At the r2SCAN meta-GGA level, Ti2CAs (P63/mmc) shows an average Ti Bader charge of 1.59 e, an average C Bader charge of -2.01 e and an average As Bader charge of -1.18 e. According to r2SCAN meta-GGA, HfRu2IrB (P4/mmm) has an average Hf Bader charge of 1.88 e, an average Ru Bader charge of -0.40 e, an average Ir Bader charge of -0.97 e and an average B Bader charge of -0.12 e. According to r2SCAN meta-GGA, tetragonal Cu$_2$IrGa (P4/mmm) has an average Cu Bader charge of 0.12 e, an average Ir Bader charge of -0.85 e and an average Ga Bader charge of 0.62 e. According to r2SCAN meta-GGA, rhombohedral CsNa$_2$Cu$_3$As$_2$ (R$\bar{3}$m) has an average Cs Bader charge of 0.71 e, an average Na Bader charge of 0.82 e, an average Cu Bader charge of -0.06 e and an average As Bader charge of -1.08 e. At the r2SCAN meta-GGA level, PbAcO2F (P21/m) shows an average Pb Bader charge of 1.25 e, an average Ac Bader charge of 2.32 e, an average O Bader charge of -1.35 e and an average F Bader charge of -0.87 e. At the r2SCAN meta-GGA level, CaAu4In5 (C2/m) shows an average Ca Bader charge of 1.41 e, an average Au Bader charge of -1.01 e and an average In Bader charge of 0.52 e. According to r²SCAN+U+rVV10, orthorhombic TiBr$_2$F (Immm) has an average Ti Bader charge of 1.95 e, an average Br Bader charge of -0.59 e and an average F Bader charge of -0.76 e. At the r²SCAN+U+rVV10 level, orthorhombic Ti$_2$I$_5$Br (Amm2) shows an average Ti Bader charge of 1.65 e, an average I Bader charge of -0.53 e and an average Br Bader charge of -0.62 e.